First-principles data

PBEsol gives (Ca, V)-codoped w-AlN with Ca on 16.7% and V on 8.33% of cation sites (zero stress, one Al36Ca8V4N48 special quasirandom structure (SQS)) (remark: the same calculation in r2SCAN+rVV10 missed its lab check) an optical permittivity perpendicular to c of 5.70 and an optical permittivity along c of 5.88.
HSE06 predicts that B-substituted wurtzite Ga0.75Sc0.25N (4.17% cation-site substitution) (zero stress, one Ga34Sc12B2N48 special quasirandom structure (SQS)) (remark: the same calculation in r2SCAN+rVV10 missed its lab check) has an optical permittivity perpendicular to c of 5.35 and an optical permittivity along c of 5.51.
r2SCAN gives wurtzite Al0.67Sc0.33N with Ga on 8.33% of the cation sites ((0001) film at +3% biaxial strain, one quasi-random Al28Sc16Ga4N48 cell) (remark: the same calculation in r2SCAN+rVV10 missed its lab check) an optical permittivity perpendicular to c of 5.13 and an optical permittivity along c of 5.43.
r2SCAN+rVV10 predicts that (Ca, Zr)-codoped w-GaN with Ca on 8.33% and Zr on 8.33% of cation sites (zero stress, one Ga40Ca4Zr4N48 special quasirandom structure (SQS)) (remark: this method missed its lab check) has an optical permittivity perpendicular to c of 5.73 and an optical permittivity along c of 5.90.
r2SCAN+rVV10 predicts that In-substituted wurtzite Al0.67Sc0.33N (4.17% cation-site substitution) (zero stress, one Al30Sc16In2N48 special quasirandom structure (SQS)) (remark: this method missed its lab check) has an optical permittivity perpendicular to c of 5.05 and an optical permittivity along c of 5.31.
PBEsol predicts that (Be, Zr)-codoped w-GaN with Be on 16.7% and Zr on 16.7% of cation sites (zero stress, one Ga32Be8Zr8N48 special quasirandom structure (SQS)) (remark: the same calculation in r2SCAN+rVV10 missed its lab check) has an optical permittivity perpendicular to c of 6.47 and an optical permittivity along c of 6.66.
r2SCAN+rVV10 predicts that Gd-substituted wurtzite GaN (33.3% cation-site substitution) ((0001) layer biaxially strained by -1%, one Ga32Gd16N48 quasirandom cell, no configurational averaging) (remark: this method missed its lab check) has an optical permittivity perpendicular to c of 6.24 and an optical permittivity along c of 6.29.
HSE06 predicts that (Na, Sc)-codoped w-ZnO with Na on 4.17% and Sc on 4.17% of cation sites (zero stress, one Zn44Na2Sc2O48 special quasirandom structure (SQS)) (remark: the same calculation in r2SCAN+rVV10 missed its lab check) has an optical permittivity perpendicular to c of 3.64 and an optical permittivity along c of 3.70.
LDA predicts that Sc-substituted wurtzite GaN (41.7% cation-site substitution) ((0001) layer biaxially strained by +3%, one Ga28Sc20N48 quasirandom cell, no configurational averaging) (remark: the same calculation in r2SCAN+rVV10 missed its lab check) has an optical permittivity perpendicular to c of 6.46 and an optical permittivity along c of 6.73.
LDA gives Sc-substituted wurtzite AlN (33.3% cation-site substitution) ((0001) layer biaxially strained by -2%, one Al32Sc16N48 quasirandom cell, no configurational averaging) (remark: the same calculation in r2SCAN+rVV10 missed its lab check) an optical permittivity perpendicular to c of 5.34 and an optical permittivity along c of 5.59.
r2SCAN+rVV10 predicts that (Be, Ge)-codoped w-AlN with Be on 25% and Ge on 25% of cation sites (zero stress, one Al24Be12Ge12N48 special quasirandom structure (SQS)) (remark: this method missed its lab check) has an optical permittivity perpendicular to c of 4.64 and an optical permittivity along c of 4.81.
LDA gives La-substituted wurtzite Al0.67Sc0.33N (16.7% cation-site substitution) ((0001) layer biaxially strained by -2%, one Al24Sc16La8N48 quasirandom cell, no configurational averaging) (remark: the same calculation in r2SCAN+rVV10 missed its lab check) an optical permittivity perpendicular to c of 6.44 and an optical permittivity along c of 6.57.
r2SCAN predicts that wurtzite Al0.75Sc0.25N with Mg on 8.33% of the cation sites and Ti on 8.33% of the cation sites (stress-free, one quasi-random Al28Sc12Ti4Mg4N48 cell) (remark: the same calculation in r2SCAN+rVV10 missed its lab check) has an optical permittivity perpendicular to c of 5.12 and an optical permittivity along c of 5.46.
LDA predicts that Gd-substituted wurtzite AlN (41.7% cation-site substitution) (zero stress, one Al28Gd20N48 special quasirandom structure (SQS)) (remark: the same calculation in r2SCAN+rVV10 missed its lab check) has an optical permittivity perpendicular to c of 6.20 and an optical permittivity along c of 6.23.
LDA predicts that wurtzite AlN with Mg on 6.25% of the cation sites and W on 2.08% of the cation sites (stress-free, one quasi-random Al44Mg3WN48 cell) (remark: the same calculation in r2SCAN+rVV10 missed its lab check) has an optical permittivity perpendicular to c of 4.65 and an optical permittivity along c of 4.97.
LDA predicts that Sc-substituted wurtzite GaN (8.33% cation-site substitution) (zero stress, one Ga44Sc4N48 special quasirandom structure (SQS)) (remark: the same calculation in r2SCAN+rVV10 missed its lab check) has an optical permittivity perpendicular to c of 5.79 and an optical permittivity along c of 5.97.
PBEsol gives wurtzite ZnO with La on 12.5% of the cation sites and compensating vacancies on 6.25% of the cation sites (stress-free, one quasi-random Zn39La6O48 cell) (remark: the same calculation in r2SCAN+rVV10 missed its lab check) an optical permittivity perpendicular to c of 4.71 and an optical permittivity along c of 4.80.
PBEsol predicts that wurtzite AlN with Mg on 8.33% of the cation sites and O on 8.33% of the anion sites (stress-free, one quasi-random Al44Mg4N44O4 cell) (remark: the same calculation in r2SCAN+rVV10 missed its lab check) has an optical permittivity perpendicular to c of 4.43 and an optical permittivity along c of 4.65.
r2SCAN+rVV10 gives Y-substituted wurtzite Al0.83Sc0.17N (16.7% cation-site substitution) (zero stress, one Al32Sc8Y8N48 special quasirandom structure (SQS)) (remark: this method missed its lab check) an optical permittivity perpendicular to c of 5.09 and an optical permittivity along c of 5.23.
LDA predicts that (Mg, Ti)-codoped w-GaN with Mg on 16.7% and Ti on 16.7% of cation sites ((0001) layer biaxially strained by 0%, one Ga32Mg8Ti8N48 quasirandom cell, no configurational averaging) (remark: the same calculation in r2SCAN+rVV10 missed its lab check) has an optical permittivity perpendicular to c of 6.22 and an optical permittivity along c of 6.50.
HSE06 predicts that (Li, Si)-codoped w-AlN with Li on 12.5% and Si on 25% of cation sites (zero stress, one Al30Si12Li6N48 special quasirandom structure (SQS)) (remark: the same calculation in r2SCAN+rVV10 missed its lab check) has an optical permittivity perpendicular to c of 4.17 and an optical permittivity along c of 4.34.
PBEsol gives Be-substituted wurtzite ZnO (8.33% cation-site substitution) ((0001) layer biaxially strained by -3%, one Zn44Be4O48 quasirandom cell, no configurational averaging) (remark: the same calculation in r2SCAN+rVV10 missed its lab check) an optical permittivity perpendicular to c of 4.81 and an optical permittivity along c of 5.04.
LDA predicts that wurtzite AlN with Mg on 8.33% of the cation sites and Zr on 8.33% of the cation sites ((0001) film at -3% biaxial strain, one quasi-random Al40Mg4Zr4N48 cell) (remark: the same calculation in r2SCAN+rVV10 missed its lab check) has an optical permittivity perpendicular to c of 4.89 and an optical permittivity along c of 5.20.
PBEsol predicts that wurtzite ZnO with Cd on 16.7% of the cation sites (stress-free, one quasi-random Zn40Cd8O48 cell) (remark: the same calculation in r2SCAN+rVV10 missed its lab check; the gap is narrow, which makes responses unsure) has an optical permittivity perpendicular to c of 6.19 and an optical permittivity along c of 6.09.